## amorphous In-Ga-Zn oxide (In:Ga:Zn = 2:1:3), O atom (bonded to 2 In, 1 Ga and 1 Zn; 3.29 Å from the defect) at an O vacancy (charge +2; the missing O was bonded to 2 In and 1 Zn; nearest metals Zn at 2.1 Å, In at 2.2 Å, In at 2.3 Å, In at 3.3 Å and Zn at 3.5 Å)
DFT-r2SCAN results
remark: such values missed their lab check; a learned potential made the glass; the sign means little, as η is near 1
¹⁷O quadrupolar coupling constant C_Q: 3.63 MHz
ηQ: 0.95

## amorphous InGaZnO4 (a-InGaZnO4), O atom (bonded to 1 In, 1 Ga and 1 Zn at 1.84 to 2.08 Å), defect-free, quenched sample 7
LAK on r2SCAN geometries results
remark: such values missed their lab check; a learned potential made the glass
¹⁷O quadrupolar coupling constant C_Q: 3.57 MHz

## H-terminated Si(001)-(2×1), band of the Ge-H stretch of GeH bonded to three Si (one mode per cell) at the reacting site before the step BH3(g) + H* → BH2* + H2(g) (at a surface Ge atom next to Si), 2.4 nm² cell
DFT-PBEsol results
remark: not checked against measurements
infrared intensity I⊥ (per cell, field perpendicular to the surface plane): 21 km/mol

## α-quartz silica, chromium-for-silicon substitution, charge -1, spin 3/2, about C2 symmetry, nucleus: O with 2 Si at 1.61 to 1.62 Å, 3.76 Å from the atom with the most spin, mean of 2 alike
PBEsol on HSE06 geometries results
a_iso(¹⁷O): -0.63 MHz
electron–nuclear dipolar coupling constant T for ¹⁷O (A∥ = A_iso + 2T): -0.19 MHz
eQV_zz/h at the ¹⁷O nucleus: -5.12 MHz
net spin within the atom's Voronoi cell: 0.001 electrons

## interface-adjacent O vacancy in the SiO2/4H-SiC(11-20) heterostructure, 2.0 Å into the amorphous SiO2 from interface 1, at a site bonded to 2 Si
DFT-HSE06 results
remark: one site in one model; a metastable level; the defect moves or rebonds away from this site; a nearby site is lower; a lower state of another sort isn't counted; the carrier is trapped on other atoms nearby; not converged with the cell's size; this method missed its lab check
(-1/-2) charge transition level above the VBM of 4H-SiC: 1.93 eV
(-1/-2) level below EC of 4H-SiC: 1.21 eV
(-1/-2) charge transition level above the a-SiO2 VBM: 4.29 eV
depth of the (-1/-2) defect level below the conduction band edge of amorphous SiO2: 3.18 eV

## a-InZnO (In:Zn = 1:2), O atom (bonded to 1 In and 3 Zn at 1.94 to 2.12 Å) (the 2nd highest in coupling of 3 such), defect-free, quenched sample 1
HSE06 on r2SCAN geometries results
remark: such values missed their lab check; a learned potential made the glass; the sign means little, as η is near 1
¹⁷O quadrupolar coupling constant C_Q: -1.75 MHz

## a-GaZnO (Ga:Zn = 5:1), Ga atom (neighbours O at 1.80, 1.85 and 1.90 Å; H at 1.58 Å; nearest metal Ga at 3.08 Å; 1.58 Å from the defect) at an O vacancy holding one H (charge +1; as H on metal; the missing O was bonded to 3 Ga; nearest metals Ga at 1.8 Å, Ga at 2.0 Å, Ga at 2.0 Å, Zn at 3.2 Å and Ga at 3.4 Å)
r2SCAN ΔSCF results
remark: not checked against measurements; a learned potential made the glass; includes a lasting rearrangement of the glass; without the cell's charged background, about 0.2 eV higher per unit of positive charge
Ga 2p core-level shift (CLS) from the mean Ga binding energy in the pristine film: -0.12 eV

## amorphous 1:2:1 indium-gallium-zinc oxide, Zn atom (bonded to 4 O; 3.29 Å from the defect) at an O vacancy holding one H (charge -1; as H on metal; the missing O was bonded to 1 In, 2 Ga and 1 Zn; nearest metals Zn at 1.8 Å, In at 2.2 Å, Ga at 2.4 Å, Ga at 3.1 Å and Zn at 3.4 Å)
DFT-r2SCAN results
remark: not checked against measurements; a learned potential made the glass; it may ionize in a larger cell; metals trap two of the electrons, and in HSE06 such forms are almost never as stable as charge +1; without the cell's charged background, about 0.2 eV higher per unit of positive charge; with the core hole its sign may differ
initial-state Zn 1s core-level shift (CLS) from the mean Zn binding energy in the defect-free film: 0.03 eV
initial-state ΔBE(Zn 1s) vs. the same atom without the defect: 0.46 eV

## amorphous HfO2, reaction Hf-O + H2 → Hf-H + H-O of one molecule with one Hf-O bond, at one 2.17 Å bond picked as typical, with the attacked Hf bonded to 7 O, and the leaving O to 4 Hf at angles of 101°, 106° and 130° to the bond
PBE0-D3(BJ) on r2SCAN+rVV10 geometries results
remark: a learned potential made the glass; the attacked bond doesn't fully break
calculated E_LUMO − E_HOMO at Γ for the TS cell: 4.97 eV
calculated cell bandgap at the Γ point after the reaction: 4.80 eV

## perovskite LaScO3, (110) film at -2% biaxial strain, space group Pnma, pseudocubic axes a ≤ b
DFT (LDA) results
remark: not checked against measurements
lattice parameter along the a axis: 4.004 angstrom
b: 4.004 angstrom
lattice constant c: 3.913 angstrom
Vf.u.: 62.68 Å^3
average cation–anion–cation bond angle between linked octahedra: 148.3 degrees
largest departure of a unit-cell angle from 90°: 2.6 degrees

## substitutional defect La_W in an unsupported 2H-WSe2 sheet one monolayer thick
DFT-HSE06 results
remark: such sites, shapes and spins missed their lab check
La–Se bond length to the nearest neighbor (q = +1): 2.82 angstrom
Bader net charge on lanthanum in charge state +1: 1.59 e
La–Se bond length to the nearest neighbor (q = 0): 2.83 angstrom
Bader net charge on lanthanum in charge state 0: 1.56 e
La–Se bond length to the nearest neighbor (q = -1): 2.82 angstrom
Bader net charge on lanthanum in charge state -1: 1.54 e

## Ti-doped polar orthorhombic ZrO2 (Pca2₁) with Ti on 6.25% of cation sites, (111) film at -2% biaxial strain, one quasi-random Zr30Ti2O64 cell, uniform polarization reversal through the tetragonal structure
DFT-r2SCAN results
remark: the same calculation in r2SCAN+rVV10 missed its lab check; real films switch at far lower fields
forward intrinsic coercive field (maximum-slope estimate from the switching path): 7.0 MV/cm
homogeneous-switching coercive field from the path's steepest slope, backward: 7.2 MV/cm

## one Cu atom on free-standing pristine monolayer 1T-ZrS2
RPBE on r2SCAN+rVV10 geometries results
remark: the same calculation in r2SCAN+rVV10 missed its lab check; may not be converged
transition-state energy for penetration relative to the free atom: 0.05 eV

## interstitial H in a stack of amorphous HfO2 and amorphous SiO2 between TiN(001) electrodes with 1.7 more O per nm², 1.0 Å from the electrode's outer plane at interface 1 (with the amorphous HfO2), 8.6×10¹³ per cm²
LAK results
remark: one site in one model; only its sign was checked against measurements
ΔΦB,n (> 0 when the effective work function increases): -0.06 eV

## isolated Ru atom adsorbed on the bare Ta termination of θ-TaN(0001)
transition-state theory on RPBE with rev-vdW-DF2's prefactor results
remark: the same calculation in r2SCAN+rVV10 missed its lab check on barriers
hopping rate per path in the easiest direction at 25 °C: 560000 s⁻¹
hopping rate per path in the easiest direction at 100 °C: 1.2e+07 s⁻¹
hopping rate per path in the easiest direction at 250 °C: 4.1e+08 s⁻¹
hopping rate per path in the easiest direction at 400 °C: 2.9e+09 s⁻¹

## Hf(OEt)4 adsorbed on amorphous Si3N4 with 4.3 NH2 and 4.3 NH per nm², coverage 0.43 per nm², intact
RPBE-D3//r2SCAN+rVV10 results
remark: not checked against measurements; one small patch, and a learned potential made the glass; counts from the monomer, though the vapour can be largely dimers; the surface is metastable, as it has a lower form
E_ads (negative for stable adsorption): -1.91 eV

## gas-phase ligand exchange between IrF6 and BCl3 to form IrClF5 and BCl2F
PBE0-D3(BJ)//ωB97X-D3(BJ) results
remark: not checked against measurements; strong spin-orbit coupling is left out
molar reaction enthalpy ΔrH at T = 298 K: -95.2 kJ/mol

## bare Ru(0001), intact adsorbed SiHMe3, coverage 0.99 per nm²
r2SCAN on r2SCAN+rVV10 geometries results
remark: at best metastable, as a reacted form is lower
work function after adsorption: 4.55 eV

## Ce-doped m-HfO2 (P21/c), 6.25 cat% Ce, clamped to the polar phase's (001) plane at 0% biaxial strain, in its own lowest orientation, one quasi-random Hf30Ce2O64 cell
HSE06 on r2SCAN+rVV10 geometries results
remark: not checked against measurements
top of the occupied states relative to that of the polar orthorhombic Pca2_1 film, anion-aligned: -0.05 eV
ΔEC relative to the polar Pca21 film (aligned at the anions): 0.10 eV

## removal of one oxygen atom from an isolated InOI molecule to leave InI
PBE0-D3(BJ)//ωB97X-D3(BJ) results
remark: not checked against measurements
bond dissociation energy at 0 K: 2.21 eV

## gas-phase ion-pair formation e⁻ + Rh(NH2)(chd) → Rh(chd)⁺ + NH2⁻ + e⁻, chd: 1,3-cyclohexadiene
ωB97M-V//ωB97X-D3(BJ) results
remark: not checked against measurements
Eth (thermochemical, 0 K): 8.55 eV

## amorphous Al2O3 with 7.2 OH per nm², reaction MoF6 → MoF5* + F* at a full inhibitor layer of butylphosphonic acid (bound by BuPO3H2 + OH* → PC4H10O3* + H2O; 5.4 per nm²), 1.11 nm² cell, gas at 10 Pa
transition-state theory on optB88-vdW//r2SCAN+rVV10 results
remark: not checked against measurements; from a constrained structure, not a true saddle; one patch of a glass that a learned potential made; the final products' energy is unknown; the reference layer relaxed to a lower form; the slab has a lower form; with estimated vibrations
log10(net TOF / s⁻¹) at 250 °C, without competing reactions: -55.2
log10(net TOF / s⁻¹) at 400 °C, without competing reactions: -43.2
log10(net TOF / s⁻¹) at 550 °C, without competing reactions: -35.5

## exit-channel complex of the gas-phase Co(CH2CHCH2)(CO)3 + BH3 → CoH(CO)3 + BH2CH2CHCH2 ligand exchange, singlet
ωB97X-D3(BJ) results
Co-C bond length (bond that breaks during the reaction): 2.11 angstrom
Mayer bond order for the cobalt–carbon bond that undergoes cleavage in the reaction: 1.11
B-H bond length (bond that breaks during the reaction): 1.45 angstrom
Mayer bond order for the boron–hydrogen bond that undergoes cleavage in the reaction: 0.31
Co–H distance (bond formed in the reaction): 1.54 angstrom
MBO(Co–H) for the bond formed during the reaction: 0.55

## a shorted capacitor of polar (Pca21) HfO2 (111) between Ru(0001) electrodes, 6 cation planes thick, hcp Ru strained to fit the film, abrupt single-domain model, polarization counted from cubic fluorite, polarized from bottom to top, with one O vacancy in the outermost layer at the top interface, one per 45 Å², neutral cell, planes counted from the interface that the polarization points away from
r2SCAN+rVV10 results
remark: not checked against measurements
out-of-plane polar displacement of cations relative to anions in cation layer 1: 0.16 angstrom
out-of-plane polar displacement of cations relative to anions in cation layer 2: 0.19 angstrom
out-of-plane polar displacement of cations relative to anions in cation layer 3: 0.18 angstrom
out-of-plane polar displacement of cations relative to anions in cation layer 4: 0.18 angstrom
out-of-plane polar displacement of cations relative to anions in cation layer 5: 0.18 angstrom
out-of-plane polar displacement of cations relative to anions in cation layer 6: 0.33 angstrom